According to r2SCAN-D4//ωB97X-D3(BJ), the reactant-side complex in the gas-phase protolytic ligand exchange Ti(CH3)Cl3 + (CH3)3CNH2 → Ti((CH3)3CNH)(CH3)Cl2 + HCl (spin-zero state) (remark: not checked against measurements) has an enthalpy at 298 K relative to the separated reactants of -62.7 kJ/mol. According to r2SCAN-D4//ωB97X-D3(BJ), the reactant complex (RC) of the protolysis Mo(NH2)3Cl(g) + NH3(g) → Mo(NH2)4(g) + HCl(g) (spin multiplicity 3) (remark: not checked against measurements) has an enthalpy at 298 K relative to the separated reactants of -79.1 kJ/mol. According to ωB97M-V//ωB97X-D3(BJ), the reactant-side complex in the gas-phase protolytic ligand exchange ZrF4 + HN(CH3)2 → Zr(N(CH3)2)F3 + HF (spin-zero state) (remark: not checked against measurements) has an enthalpy at 298 K relative to the separated reactants of -111.4 kJ/mol. According to PBE0-D3(BJ)//ωB97X-D3(BJ) (ωB97X-V for some structures), the product-side complex on the gas-phase ligand-exchange pathway from WOF4 + Ga(CH3)3 to WO(CH3)F3 + Ga(CH3)2F (spin-zero state) (remark: not checked against measurements) has an enthalpy at 298 K relative to the separated reactants of -83.8 kJ/mol. At the PBE0-D3(BJ)//ωB97X-D3(BJ) level, the product complex of the gas-phase ligand exchange Al(CH3CH(CH3)O)(CH3)2 + Ga(CH3)3 → Al(CH3)3 + Ga(CH3CH(CH3)O)(CH3)2 (spin-zero state) (remark: not checked against measurements) shows an enthalpy at 298 K relative to the separated reactants of -110.7 kJ/mol. According to PW6B95-D3(BJ)//ωB97X-D3(BJ), the product-side complex on the gas-phase ligand-exchange pathway from Ir(CH3)3F3 + Al(CH3)3 to Ir(CH3)4F2 + Al(CH3)2F (spin doublet) (remark: not checked against measurements; strong spin-orbit coupling is left out) has an enthalpy at 298 K relative to the separated reactants of -307.1 kJ/mol. At the ωB97M-V//ωB97X-D3(BJ) level, the product complex of the gas-phase silylation Ta((CH3)3CN)(N(CH3)2)3 + SiHCl3 → Ta((CH3)3CN)(N(CH3)2)2(SiCl3) + HN(CH3)2 (singlet) (remark: not checked against measurements) shows an enthalpy at 298 K relative to the separated reactants of -43.8 kJ/mol. At the PW6B95-D3(BJ)//ωB97X-D3(BJ) level, the reactant complex of the gas-phase ligand exchange Ru(dmpd)2 + AlCl3 → Ru(dmpd)Cl + Al(dmpd)Cl2 (singlet; dmpd: 2,4-dimethylpentadienyl) (remark: not checked against measurements) shows an enthalpy at 298 K relative to the separated reactants of -102.4 kJ/mol. According to ωB97M-V//ωB97X-D3(BJ), the product complex of the gas-phase ligand exchange SiF2(CH2CH3)2 + Zn(C2H5)2 → SiF(CH2CH3)3 + Zn(C2H5)F (singlet) (remark: not checked against measurements) has an enthalpy at 298 K relative to the separated reactants of 0.5 kJ/mol. At the PW6B95-D3(BJ)//ωB97X-D3(BJ) level, the product complex of the gas-phase silylation MoH2(EtCp)2 + SiH4 → MoH2(EtCp)(SiH3) + EtCpH (singlet; EtCpH: 1-ethylcyclopentadiene) (remark: not checked against measurements) shows an enthalpy at 298 K relative to the separated reactants of 3.2 kJ/mol. At the ωB97M-V//ωB97X-D3(BJ) level, the product complex of the gas-phase protonolysis RhF6 + (CH3)3CNH2 → Rh((CH3)3CNH)F5 + HF (spin multiplicity 4) (remark: not checked against measurements) shows an enthalpy at 298 K relative to the separated reactants of -278.4 kJ/mol. According to ωB97M-V//ωB97X-D3(BJ), the reactant-side complex in the gas-phase protolytic ligand exchange TaBr5 + CH3CH(CH3)OH → Ta(CH3CH(CH3)O)Br4 + HBr (spin-zero state) (remark: not checked against measurements) has an enthalpy at 298 K relative to the separated reactants of -98.5 kJ/mol.